First-principles data

crystal	symmetry	system	theory	mean density of states in a window of roughly ±0.4 eV centred on E<sub>F</sub> [states/eV per atom]	electron spin polarization in an energy window around E<sub>F</sub> [%]	total spin moment per cell [μ_B]	maximum spin magnetic moment on a single atom [μ_B]
CaV<sub>4</sub>O<sub>8</sub>	No. 1	neutral missing vanadium atom (Va<sub>V</sub>) (site 2 of 4), simulation box of 26 atoms	r²SCAN	0.178	99.71	7	1.006